iron aluminum gallium fluoride (FeAlGaF₉) (P3m1) was studied in LDA+U (remark: doubtful: it includes the strain energy of another functional's geometry), where its E_mix (ref. FeAl₂F₉ and FeGa₂F₉, both P3̄m1) equals 2.054 meV/atom.